First-principles data

Task: estimate the r2SCAN+D4 result for a freestanding sheet of orthorhombic AlFO (No. 59) (1-layer slab).
Answer: calculated min. direct gap 6.679 eV